Task: estimate the HSE06 result for ordered Mg₀.₄Zn₀.₄Cd₀.₂Se₀.₈Te₀.₂ [#8] (Cm ordering, 50% unlike pairs) (remark: doubtful: it includes the strain energy of another functional's geometry).
Answer: energy per atom referenced to the Cm-ordered phase with 47% unlike pairs -1.258 meV atom⁻¹